Computed values

Q: What does DFT-PBEsol give for a single adsorbed Ru atom on Ru(0001) surface-alloyed with Ta to 25% of the top layer (remark: not checked against measurements; functionals disagree on its spin; the added element's arrangement is assumed)?
A: The adatom migration barrier for hopping in the most favorable direction is 0.595 eV.

Task: estimate the r2SCAN+rVV10 result for the reaction HBr(g) → HBr(surface, split or whole) on initially bare Si(100), with buckled dimers (p(2×2)), after adsorbing 1.7 HBr per nm² (1.18 nm² cell) (remark: this method missed its lab check on metals).
Answer: average reaction energy from zero to this coverage -3.03 eV and mean energy of reaction for raising the coverage from 0.8 per nm² to this value -3.06 eV

Task: estimate the PBEsol ΔSCF on r2SCAN+rVV10 geometries result for a Ga atom (bonded to 3 Cl, and to O of the surface) of intact adsorbed GaCl3 on amorphous InGaZnO4 with a surface OH density of 6.9 nm⁻² (coverage 0.86 per nm²) (remark: its lab check passed, but had no case like this; one small patch, and a learned potential made the glass; the surface is metastable, as it has a lower form; at best metastable, as a reacted form is lower).
Answer: Ga 2p3/2 BE shift from the substrate signal 1.90 eV

Task: estimate the LAK ΔSCF on r2SCAN geometries result for an In atom (neighbours O at 2.09, 2.13, 2.17, 2.17 and 2.22 Å; nearest metal In at 3.23 Å; 2.77 Å from the defect) at an O vacancy (charge +2; the missing O was bonded to 3 In; nearest metals In at 2.3 Å, In at 2.4 Å, In at 2.5 Å, In at 2.8 Å and Ga at 3.7 Å) in amorphous InGaO_x (In/Ga = 3/1) (remark: not checked against measurements; a learned potential made the glass; without the cell's charged background, about 0.2 eV higher per unit of positive charge).
Answer: ΔEB(In 3d) with respect to the pristine-film In average 0.43 eV

Task: estimate the DFT (LDA) result for anatase-phase TiO2 with 1 Ti replaced by Ga and 1 O replaced by Cl in a cell of 8 formula units (lowest arrangement found, stress-free, space group P1, the ideal anatase cell's axes a ≤ b) (remark: not checked against measurements; includes local shifts around the defects).
Answer: mean Ti polar displacement ⟨ua⟩ 0.025 angstrom, average polar displacement of Ti along b 0.138 angstrom, avg. Ti polar shift ∥ c 0.018 angstrom and P_ion (formal charges) 14.2 μC/cm²

Q: What does DFT-r2SCAN give for interstitial N in Cu in Fm-3m (under 1 bar each of NH3 and H2, if no compound forms) (remark: this method missed its lab check on heats of solution)?
A: The common logarithm of the equilibrium N-to-host atom ratio in solid solution at 100 °C is -34.3, the common logarithm of the equilibrium N-to-host atom ratio in solid solution at 400 °C is -18.5 and the common logarithm of the equilibrium N-to-host atom ratio in solid solution at 800 °C is -10.9.

Q: What does r2SCAN+rVV10//rev-vdW-DF2 give for the elementary step CH3CHC* → CH2CHC* + H* on the Ni-terminated (100) surface of δ-Ni2Si (axes b < a < c) (remark: the same calculation in rev-vdW-DF2 missed its lab check)?
A: The forward activation barrier from the adsorbed reactant is 0.90 eV.

Task: estimate the a mean-field microkinetic model on rev-vdW-DF2 (worse than guessing on published processes) result for thermal ALD of RuSi on Ru/Si-terminated CsCl-type RuSi(110) from Ru(C6H6)(chd), then Si3H8 (doses: 10 Pa for 2 s then 100 Pa for 10 s, with 5 s purges, chd: 1,3-cyclohexadiene) (remark: this model missed its lab check; growth from the precursor alone may be false; the model has no sink for the precursor's carbon, so any that stays limits growth; no growth of RuSi, with solid C favoured; that may be false, as this functional puts deposition too far uphill; not yet steady).
Answer: net Ru GPC at 400 °C 0.0068 atoms/nm² and net Si GPC at 400 °C 0.010 atoms/nm²

Q: What does optB88-vdW//rev-vdW-DF2 give for the reaction SiBr2Cl2* → SiBrCl2* + Br* on Si-terminated C49-TiSi2(021) (axes a < c < b) (remark: the same calculation in rev-vdW-DF2 missed its lab check; the saddle is mainly another motion than the bond's breaking)?
A: The forward activation barrier from the adsorbed reactant is 0.52 eV and the ETS − E(gas-phase reactant) is 0.00 eV.

Task: estimate the ωB97M(2)//PBE0-D3(BJ) result for the gas-phase reaction Al(MeCp)3 → Al(MeCp)2 + MeCp (remark: not checked against measurements).
Answer: bond dissociation enthalpy (BDE) at 298 K 269.7 kJ/mol

Q: What does rev-vdW-DF2 on r2SCAN+rVV10 geometries give for one Ru atom on unsupported monolayer h-BN with a hole formed by removing one N and its three neighbours, its 6 rim atoms each bonded to one H (remark: the same calculation in r2SCAN+rVV10 missed its lab check; a lower state that displaces an atom of the sheet isn't counted)?
A: The −ΔE_ads at the most stable site, relative to the free atom is 1.16 eV and the energy of the most strongly bound site measured from the adatom state on the pristine sheet is -0.01 eV.

Q: What does r2SCAN+rVV10//rev-vdW-DF2 give for the SiH2Cl adsorbate on the Co/Si-terminated CoSi2(110) facet (remark: the same calculation in rev-vdW-DF2 missed its lab check)?
A: The E_form (ref. SiH4(g), HCl(g), H2(g)) is -2.12 eV.

Q: What does optB88-vdW//r2SCAN+rVV10 give for the reaction O-H* + PH2(tBu) → O-PH2* + isobutane (PH2(tBu) = (tert-butyl)phosphine) on OH-terminated amorphous SiO2 (4.1 OH nm⁻²) (1.45 nm² cell) (remark: not checked against measurements; one patch of a glass that a learned potential made; the slab has a lower form)?
A: The reaction energy including product desorption, relative to the separated reactants is -0.48 eV.

Q: What does harmonic transition-state theory on optB88-vdW//rev-vdW-DF2 give for scission of surface-bound CH3C into surface-bound CH3 and a carbon adatom on the Al/Co termination of CoAl(110) (remark: the same calculation in rev-vdW-DF2 missed its lab check on barriers; a lower minimum than the products' lies just after the saddle)?
A: The log₁₀(k_−1/s⁻¹), reverse step, per site with θ = 1 for each reacting adsorbate, T = 300 °C is 5.0.

Q: What does PBEsol ΔSCF on r2SCAN+rVV10 geometries give for an F atom (bonded to Ta, and to Ru of the surface; one of 2 alike) of intact adsorbed TaF5 on pristine RuAl(110) (coverage 1.00 per nm²) (remark: not checked against measurements)?
A: The chemical shift ΔEb of the F 1s photoelectron line against TaF5 vapour (F on Ta, 1.88 Å from its non-hydrogen neighbour) once the substrate's work function before adsorption is added is -3.36 eV.

Task: estimate the HSE06 on r2SCAN+rVV10 geometries result for Sc_Ga–V_N pair at the 180° (21-30) DW in wurtzite-phase GaN (an IDB* with a kink every 2½ cells, whose step moves those kinks, charge +1, defect at (0.333, 0.667, 0) and (-0.333, 0.333, 0) of the non-polar parent's cell, one defect per 87 Å² of wall) (remark: not checked against measurements).
Answer: pristine-wall migration barrier for the same area of wall 1.137 eV